Calculated properties

| Crystal | Space group | Case | Theory | Remark | Result |
|---|---|---|---|---|---|
| ordered Ga₀.₅Al₀.₅N | P3m1, #156 | (112̄0)-oriented surface, t_film = 4.8 Å | PBE | - | EA 3.93 eV |
| ordered YSc₀.₅Ga₀.₅N₂ | Cm, #8 | (010)-oriented surface, t_film = 6.5 Å | PW91 | doubtful: it includes the strain energy of another functional's geometry | specific surface energy 1.50 J/m² |
| Y₃Sc₅N₈ | Cmm2, #35 | - | LDA | - | G_VRH 151.1 GPa; Hill-averaged Young's modulus 363.9 GPa; polycrystalline Poisson's ratio ν (Hill average) 0.204 |
| TiTaSi₄ | P1̄, #2 | point defect Ni_{Si} (next to 4 Si, 3 Ta and 1 Ti), 1/24 substitution | MACE-MPA-0 (machine-learned potential) | - | substitutional energy 0.00 eV |
| RuSbAs | Pmn2₁, #31 | point defect Mn_{Ru}, doped with 25% manganese, biaxially strained by -1% in the ordered crystal's own (010) plane | PW91 | doubtful: the moment doesn't fit the electron count, so bands are partly filled on this k-mesh | cell spin magnetic moment 1.551 μB; largest on-site spin moment 1.849 μB |
| ordered Ga₀.₅Al₀.₅Sb | P4̄m2, #115 | (100)-oriented surface, t_film = 10.9 Å | PBE+D3 | - | calculated E_g 0.50 eV |
| Co₂Cu | P2/m, #10 | point defect Pd_{Cu}, 8.33% Pd doping | PBEsol | - | unit cell dimension a 4.339 Å; b lattice parameter 2.464 Å; cell length c 6.084 Å; mean distance between the dopant and its 12 nearest neighbours 2.526 Å; atomic volume change ΔΩ/Ω_0 1.111 % |
| rock-salt yttrium monoselenide | Fm3̄m, #225 | - | optB86b-vdW | - | electronic density of states near the Fermi level (within about 0.2 eV) 0.495 states/eV per atom; mean Fermi velocity ⟨v_F⟩ 8.490 10⁵ m/s |